Calculated properties

* Cl$_8$Li$_2$RbRu (P$\bar{1}$, #2): r²SCAN+rVV10 b-axis hole effective mass 0.69 m₀, hole eff. mass (14° from [101]) 14 m₀
* Gd$_4$Mo$_4$O$_{11}$ (Pbam, #55): r²SCAN+U hole eff. mass (c direction) 2.0 m₀
* CaSn2N2 (R-3m): r²SCAN+rVV10 hole effective mass in the ab plane 2.4 m₀, hole eff. mass (c direction) 0.23 m₀
* BrCl$_3$Sc$_2$ (C2/m, #12): r²SCAN+rVV10 b-axis hole effective mass 2.1 m₀, [101] hole mass 5.0 m₀